Simulation summary

Crystal & System & Functional & Remark & log10(θ) at adsorption-desorption equilibrium for the intact molecule, 250 °C, reactions ignored \\
\hline
methylated amorphous SiO2 (a model of SiOCH), with 2.8 Si-CH3 and 1.4 OH per nm² & Co(CO)3(NO) adsorbed, 1.45 nm² cell, gas at 10 Pa & transition-state theory on rev-vdW-DF2//r2SCAN+rVV10 & not checked against measurements; one patch of a glass that a learned potential made; the slab may have a lower form & -9.8 \\